ScCrO4 (I41/amd) by r²SCAN => computed band gap 0.0 eV
(Sb₀.₉₅₈₅Rh₀.₀₄₁₅)₂Te₃ (R3̄m, #166), random mixed crystal by HSE => computed band gap 0.5 eV